Simulation summary

Ruddlesden-Popper Sr2TiO4(0 0 1) in I4/mmm was studied in r²SCAN, where its surface energy per unit area equals 0.8 J/m^2.